Crystal; Symmetry; Theory; Result
SrAgAsO₄; Cmcm; N12; hole mass (harmonic mean over directions) 1.561 m_e
ordered Sn₀.₇₅Ge₀.₂₅Se₂; C2; r2SCAN; "hole mass (harmonic mean over directions) 0.532 m_e; shear modulus (Hill average) 8.91 GPa; Young's modulus (Hill average) 22.32 GPa; highest zone-centre vibration of the computed cell 286.9 cm⁻¹; energy of mixing from GeSe2 and SnSe2 in the I-42d structure 0.615 meV/atom; Poisson's ratio (Hill average) 0.252"